Calculated properties

Crystal; Symmetry; System; Method; Remark; Surface energy γ [J/m2]
W₂B; I4/mcm, no. 140; (312) face; DFT (r2SCAN); -; 3.5
Nb₃Co₃CuInSn₂; Imm2, no. 44; (001) face, no spin; DFT (r2SCAN); may be polar; 2.2